{"compound": "RuAuF6", "space_group": "R-3, no. 148", "method": "DFT (r2SCAN)", "largest atomic spin magnetic moment [μB]": 1.994}
{"compound": "C14H10Br4FeS9", "space_group": "P-1, no. 2", "system": "at 4 GPa", "method": "r²SCAN+D3(BJ)", "largest atomic spin magnetic moment [μB]": 3.787}
{"compound": "Sr5Mn5O13", "space_group": "P4/m", "method": "hybrid DFT (HSE06)", "remark": "not the ground state", "largest atomic spin magnetic moment [μB]": 3.415}
{"compound": "Ta2MnSe4", "space_group": "C2/m", "system": "spins parallel", "method": "hybrid DFT (HSE06)", "largest atomic spin magnetic moment [μB]": 4.359}
{"compound": "Cs2ReF6", "space_group": "P-3m1, no. 164", "method": "OFR2", "largest atomic spin magnetic moment [μB]": 2.506}
{"compound": "Ag2FeGeSe4", "space_group": "Pmn21", "method": "DFT (r2SCAN)", "remark": "not the ground state", "largest atomic spin magnetic moment [μB]": 3.399}
{"compound": "UNiGa5", "space_group": "P4/mmm, no. 123", "method": "TM", "remark": "not the ground state; doubtful", "largest atomic spin magnetic moment [μB]": 1.578}
{"compound": "CuFeBr2I2", "space_group": "C2, no. 5", "method": "hybrid DFT (HSE06)", "largest atomic spin magnetic moment [μB]": 3.931}
{"compound": "CaNiF5", "space_group": "Immm, no. 71", "method": "DFT (PBEsol)", "remark": "doubtful: it relaxed to a cell whose proportions differ from the given one's by over 8%", "largest atomic spin magnetic moment [μB]": 0.511}
{"compound": "MnBeZn2S4", "space_group": "I-42m, no. 121", "system": "on the lattice of MgBeZn2S4", "method": "DFT (r2SCAN)", "largest atomic spin magnetic moment [μB]": 4.371, "median ħω of optical transitions [eV]": 6.935}
{"compound": "Ba2MnO3", "space_group": "P-3m1", "system": "at 8 GPa", "method": "optB86b-vdW", "largest atomic spin magnetic moment [μB]": 4.410}
{"compound": "TiZrV2Se8", "space_group": "P2/m, no. 10", "system": "at 1 GPa", "method": "HSE06+D3(BJ)", "largest atomic spin magnetic moment [μB]": 1.554}